Calculated properties

MnFe2 (P-3m1) / MACE-MPA-0 (machine-learned potential) / bulk modulus: 115 GPa
tetragonal Cs5KTe2H2 (I4/mmm) / PET-OMat-S (machine-learned potential) / bulk modulus: 12 GPa
orthorhombic Sr2HgBi2 (Ibam) / MACE-MPA-0 (machine-learned potential) / bulk modulus: 31 GPa
Zn4TeSeS2 (P-42m) / MACE-MPA-0 (machine-learned potential) / bulk modulus: 56 GPa
tetragonal TaNSe (P4/nmm) / DFT-r2SCAN / bulk modulus: 189 GPa
monoclinic Ta3NbAsP3 (Cm) / PET-OMat-S (machine-learned potential) / bulk modulus: 195 GPa
rhombohedral ZnSnO3 (zinc metastannate) (R32) / DFT (LDA) / bulk modulus: 184 GPa
rhombohedral Sn2GeSi (R3m) / MACE-MPA-0 (machine-learned potential) / bulk modulus: 49 GPa